DFT results

Q: What does HSE12s give for PdSr₂ (101) (space group I4/mcm, No. 140) (10.1 Å thick)?
A: The electronic density of states near the Fermi level (within about 0.2 eV) is 0.569 states/eV per atom.

Q: What does rev-vdW-DF2 give for the (11-20) surface of Y3PSe2 (space group P-3m1) (8.0 Å film)?
A: The electronic density of states near the Fermi level (within about 0.2 eV) is 0.613 states/eV per atom.

Q: What does hybrid DFT (HSE06) give for SrCoSi (space group P4/nmm)?
A: The electronic density of states near the Fermi level (within about 0.2 eV) is 0.401 states/eV per atom.

Task: estimate the DFT (r2SCAN) result for Bi₂LaSb₂ (space group Cmcm, No. 63).
Answer: electronic density of states near the Fermi level (within about 0.2 eV) 0.451 states/eV per atom

Q: What does hybrid DFT (HSE06) give for the (010) surface of Sr3Zn2Sn2 (space group Immm) (12.0 Å film) (remark: doubtful)?
A: The electronic density of states near the Fermi level (within about 0.2 eV) is 0.529 states/eV per atom.

Task: estimate the DFT (PBEsol) result for the (110) surface of Ta5W3 (space group P4/mmm) (6.8 Å film) (remark: doubtful).
Answer: electronic density of states near the Fermi level (within about 0.2 eV) 0.857 states/eV per atom

Task: estimate the hybrid DFT (HSE06) result for Bi₃TiBa (101̄0) (space group P6₃/mmc, No. 194) (13.0 Å thick).
Answer: electronic density of states near the Fermi level (within about 0.2 eV) 0.456 states/eV per atom

Task: estimate the HSE03 result for WPt2 (space group Cmcm).
Answer: electronic density of states near the Fermi level (within about 0.2 eV) 0.343 states/eV per atom

Task: estimate the DFT (r2SCAN) result for Al₄AuPdY₂ (010) (space group Amm2, No. 38) (4.3 Å thick).
Answer: electronic density of states near the Fermi level (within about 0.2 eV) 0.634 states/eV per atom

Q: What does DFT (r2SCAN) give for Cu₂Co (001) (space group I4/mmm, No. 139) (22.0 Å thick)?
A: The electronic density of states near the Fermi level (within about 0.2 eV) is 0.654 states/eV per atom, the spin polarization P close to the Fermi level is -57.58 % and the largest local magnetic moment (spin contribution) is 1.859 μ_B.

Q: What does DFT (PBEsol) give for the (100) surface of Co2Ag2Cu3 (space group C2/m) (8.5 Å film)?
A: The electronic density of states near the Fermi level (within about 0.2 eV) is 0.939 states/eV per atom, the spin polarization P close to the Fermi level is -70.45 % and the largest local magnetic moment (spin contribution) is 1.838 μ_B.

Task: estimate the hybrid DFT (HSE06) result for FeMn₄Ta₅ (110) (space group P4/mmm, No. 123) (8.6 Å thick).
Answer: electronic density of states near the Fermi level (within about 0.2 eV) 0.392 states/eV per atom, spin polarization P close to the Fermi level -20.49 % and largest local magnetic moment (spin contribution) 3.338 μ_B